A pair of nitrogen and oxygen interstitials in copper (Cu) [Fm-3m, no. 225] (108-site supercell) was studied in RPBE on rescaled r2SCAN geometries (remark: not checked against measurements; may not be converged with the k-mesh; only an order of magnitude, with no vibrational entropy), where its log₁₀ K_eq for the pairing reaction X + Y ⇌ XY at 100 °C (dilute limit, concentrations normalized per host atom) equals 2.1 and its log₁₀ K_eq for the pairing reaction X + Y ⇌ XY at 400 °C (dilute limit, concentrations normalized per host atom) equals 1.8. cleavage of free CF2BrI⁺ into CF2Br and I with the charge retained on the I fragment was studied in ωB97M-V//ωB97X-D3(BJ) (remark: not checked against measurements), where its 0 K dissociation energy equals 2.43 eV. Within PBE0-D3(BJ)/SMD//B3LYP-D4, the aqueous cleavage of the Si-F bond of Si(SiH3)3-F (a cluster model of silicon after a halogen's etch) by H3PO4 (3 further explicit waters, etchant at 1 mol/L, associative path) (remark: this method missed its lab check) is found to have an effective activation Gibbs energy at 25 °C (maximum rise above the lowest preceding minimum, reactants included) of 65.6 kJ/mol and a log10 of the Eyring rate constant per bond (s⁻¹) at 25 °C and 1 M etchant of 1.3. Within RPBE, an isolated Ru adatom on the clean, W-terminated WC(0001) surface (remark: the same calculation in r2SCAN+rVV10 missed its lab check on metal adatoms) is found to have an atomic adsorption energy with respect to the isolated atom (negative means binding) of -5.541 eV. An F atom (bonded to Si of the surface; one of 3 alike) of reacted ClF3 (split into Cl (on Si) and 3 × F (on Si)) on clean Si(100)-p(2×2) surface with asymmetric dimers (coverage 0.85 per nm²) was studied in HSE06 ΔSCF on r2SCAN+rVV10 geometries (remark: other products may be lower), where its F 1s XPS binding energy referred to the vacuum level of the surface before adsorption and calibrated to a single measured peak equals 690.40 eV. Within r2SCAN+rVV10//rev-vdW-DF2, CH3NH2* on Al-terminated Al3Ti(110) (remark: the same calculation in rev-vdW-DF2 missed its lab check) is found to have an E_ads (negative if bound) of -1.14 eV and an energy of formation from CH4(g), NH3(g) and H2(g) of 0.00 eV. Within ωB97M-V/SMD//B3LYP-D4 with no outer waters, [Al(C3H2O4)2(H2O)2]⁻ dissolved in water (octahedral, singlet, ligand bound by 4 carboxyl O; ligand, in any protonation state: malonate) is found to have a min. Wiberg BO for Al–O(carboxyl) of 0.42, a maximum bond order (Wiberg) between Al and a coordinated carboxyl O of 0.43 and an Al–O(H2O) WBI of 0.32. the aqueous cleavage of the Si-Si bond of SiH2(OH)-SiH2SiH3 (a cluster model of silicon) by water (3 further explicit waters, in pure water, direct path with no adduct) was studied in B3LYP-D4/C-PCM (remark: this method missed its lab check), where its G(top) − G(bottom) at 25 °C for the two points that set the ωB97M-V barrier equals 106.9 kJ/mol.